Simulation summary

Q: What does r2SCAN on HSE06 geometries give for a La-for-Zr substitution adjacent to a C-for-O substitution (LaZr–CO) in m-zirconia (charge 0, spin 1/2, on the O site with 4 Zr at a mean 2.21 Å, about C1 symmetry, nucleus: Zr with 6 O at 2.02 to 2.39 Å and 1 C at 2.15 Å, 2.15 Å from the atom with the most spin)?
A: The quadrupolar coupling constant of ⁹¹Zr is -58.7 MHz and the spin-up minus spin-down electron count in the atom's Voronoi cell is 0.008 electrons.

Q: What does r2SCAN on HSE06 geometries give for a Ta-for-Hf substitution adjacent to a La-for-Zr substitution (TaHf–LaZr) in HfZrO4 (HZO) (Pc, #7) (polar orthorhombic phase, Hf and Zr in alternate (001) planes, charge +1, spin 1/2, about C1 symmetry, nucleus: Zr with 7 O at 2.02 to 2.27 Å, 2.12 Å from the atom with the most spin) (remark: a lower, rearranged state exists)?
A: The quadrupolar coupling constant of ⁹¹Zr is 40.2 MHz and the spin-up minus spin-down electron count in the atom's Voronoi cell is -0.012 electrons.